| formula | space group | method | remark | result |
|---|---|---|---|---|
| Mg2Ag9Ga | P4/mmm | r2SCAN | - | theoretical bandgap energy 0.00 eV |
| Li7VAs4 | C2/c | r2SCAN | - | Vzz(V) 0.35 ×10²¹ V/m²; quadrupole asymmetry parameter for vanadium 0.42; V quadrupolar coupling constant CQ (absolute value) 0.439 MHz; highest nuclear quadrupole resonance frequency of vanadium 0.092 MHz |
| RbVBr3 | P63cm | r2SCAN+U+rVV10 | - | electron effective mass m* 21.00 mₑ |
| half-Heusler NbCoSb | F-43m | r2SCAN | - | saturation magnetic polarisation Js 0.22 T; degree of spin polarisation at the Fermi energy 92 % |
| YTaSi | P4/nmm | r2SCAN | - | density of states at the Fermi level 0.33 per eV per atom |
| cubic perovskite strontium metasilicate | - | HSE06 | - | theoretical minimum vertical gap between the valence and conduction bands 5.42 eV; bandgap calculated with spin–orbit coupling (SOC) 4.73 eV |
| Sc2PtAu | P4/mmm | r2SCAN | - | DOS at the Fermi level (SOC included) 0.55 per eV per atom |
| Sc3IrAg2 | Cmmm | r2SCAN | metallic, and in good metals electrons carry most of the heat | bulk modulus divided by modulus of rigidity 2.96; longitudinal wave velocity 4.42 km s⁻¹; vt 2.14 km s⁻¹; Debye sound velocity vD 2.40 km s⁻¹; Debye temperature (ΘD) 269 K; κ_min 0.69 W/(m·K) |
| ZrAuZnGa | Pmmm | r2SCAN | - | density of states at the Fermi level 0.44 per eV per atom |
| C24H38Si2 | P-1 | r2SCAN+rVV10 | - | conduction-band effective mass at 8° from [011] 2.1 mₑ; conduction-band effective mass at 16° from [01−1] 18 mₑ; electron effective mass at 15° from the normal to the bc plane 27 mₑ |
| Ca2MgPt2Sn3 | Cm | r2SCAN | - | R(450 nm) 52 %; R(550 nm) 50 %; R(633 nm) 53 %; R(650 nm) 54 % |
| Hf2VPtN | P4/mmm | r2SCAN | - | density of states at the Fermi level 0.16 per eV per atom |
| Ti3Co4In | R-3m | r2SCAN | - | imaginary part of the interband dielectric function at 3 eV 27; imaginary part of the interband dielectric function at 5 eV 8.7 |
| Ca2AuGa5 | Cmcm | r2SCAN | - | R(450 nm) 60 %; R(550 nm) 60 %; R(633 nm) 63 %; R(650 nm) 64 % |
| BaRhNbO6 | C2 | r2SCAN shifted to the HSE06 gap | - | principal refractive index at 589 nm (axis inclined 39° to c) 2.05; index of refraction at 589 nm along a principal axis tilted 14° from a 2.31; refractive index at 589 nm in a direction 11° from the b axis 2.77 |
| PdCu14Si | Amm2 | r2SCAN | - | Cu–Cu nearest-neighbor distance 2.48 Å; nearest-neighbour Cu–Si distance 2.52 Å; nearest-neighbour Pd–Si distance 2.52 Å |
| Ni2PtAl3 | P4/mmm | r2SCAN | - | imaginary part of the interband dielectric function at 0.5 eV 39; imaginary part of the interband dielectric function at 0.75 eV 23; imaginary part of the interband dielectric function at 1 eV 8.3; imaginary part of the interband dielectric function at 1.25 eV 5.4; imaginary part of the interband dielectric function at 1.5 eV 5.3; imaginary part of the interband dielectric function at 2 eV 7.3 |
| Hf5Rh6In | Immm | r2SCAN | - | ΔHf -0.88 eV per atom |
| SrCr10O15 | Cmce | r2SCAN+U | - | ΔHf -2.33 eV per atom |
| MnF4 | Pnma | r2SCAN+U+rVV10 | - | average volume per atom 12.9 A^3/atom |
| Y2Au4Zn3Al | P-4m2 | r2SCAN | - | bare conduction-electron plasma energy Ep 5.02 eV; lowest of the three principal unscreened plasma energies 2.67 eV; position of the lowest plasmon resonance 10.96 eV; −ε′/ε″ (633 nm) 1.2; opaque-surface solar absorptance α_sol 29 %; luminous transmittance of a 10 nm thick film 42 % |
| Ba3Pd2Bi4 | C2/m | r2SCAN+rVV10 | - | C_abs/V of a small sphere in water (400–700 nm) 15 μm²/μm³; C_abs/V of a small sphere in water (700–1350 nm) 3.8 μm²/μm³ |
| Hg3SiO2F6 | P-3m1 | r2SCAN+rVV10 | - | energy separation between the two highest valence bands 0.03 eV |
| Rb2YBiO4 | P2/m | r2SCAN + spin-orbit coupling | - | r2SCAN gap with SOC 1.96 eV |
| IrGaAl | Pnma | r2SCAN | - | 3p-projected electron count per Al site in the occupied bands 2.0; centre of gravity of the occupied Al 3p states with respect to the Fermi energy -4.41 eV |
| TiIrPtAl | I-4m2 | r2SCAN | - | C_abs/V of a small sphere in water (400–700 nm) 8.0 μm²/μm³; C_abs/V of a small sphere in water (700–1350 nm) 3.7 μm²/μm³ |
| HfCo2Si2 | I4/mmm | r2SCAN | metallic, and in good metals electrons carry most of the heat | electronic thermal conductivity from the Wiedemann–Franz law at 300 K 60 W/(m·K); bulk modulus divided by modulus of rigidity 1.68; longitudinal wave velocity 6.44 km s⁻¹; vt 3.71 km s⁻¹; Debye sound velocity vD 4.12 km s⁻¹; Debye temperature (ΘD) 520 K; κ_min 1.4 W/(m·K) |
| Cs2CuHgBr6 | I4/mmm | r2SCAN+U+rVV10 | - | 4p-projected electron count per Br site in the occupied bands 5.6; DOS-weighted average of E − E_VBM over occupied Br 4p states -1.78 eV |
| LiAcPt2Sn2 | P-3m1 | r2SCAN | - | Vzz(Li) 0.02 ×10²¹ V/m²; Vzz(Ac) -13.3 ×10²¹ V/m²; quadrupole asymmetry parameter for actinium 0.00; Vzz(Sn) 11.3 ×10²¹ V/m²; quadrupole asymmetry parameter for tin 0.00 |
| Gd3ONTe2 | Pnma | r2SCAN | - | hole effective mass along the b axis 0.17 mₑ; effective mass of holes in the a direction 4.9 mₑ; hole effective mass along the c axis 8.5 mₑ |
| MnIr2Ga8 | C2/m | r2SCAN | - | ΔHf -0.24 eV per atom |
| Ca2CrRuO6 | P2_1/c | r2SCAN | - | TC 397 K; T_ord (mean field) 551 K; paramagnetic Curie–Weiss temperature -570 K; magnon bandwidth 113 meV |